Q: What does DFT (LDA) give for In2B3As2Sb3 (space group Imm2)?
A: The mean atomic volume is 21.5 A^3/atom.

Q: What does DFT (LDA) give for Ge2TeS2Se (space group Cm)?
A: The largest normal-mode wavenumber at the simulation cell's Brillouin-zone center is 394.5 cm⁻¹.

Q: What does EV93 give for YZn₃Cu₂ (space group Cmmm)?
A: The density of states within about 0.2 eV of the Fermi energy is 0.487 states/eV per atom.

Task: estimate the HISS+SOC result for AgAuAl₂Se₄ (space group I4̄).
Answer: mean atomic volume 24.2 A^3/atom